orthorhombic Sc$_{2}$ZrN$_{3}$ in Immm, no. 71 by r2SCAN -> fraction of daylight transmitted by a 10-nm-thick film 94 %, width of the energy range where the principal components of Re ε differ in sign 0.00 eV, average interband dielectric loss factor ε″ over the 800–2500 nm band 0.80
fluorite-type ytterbium(II) hydride by r2SCAN -> fraction of daylight transmitted by a 10-nm-thick film 87 %, average interband dielectric loss factor ε″ over the 800–2500 nm band 9.9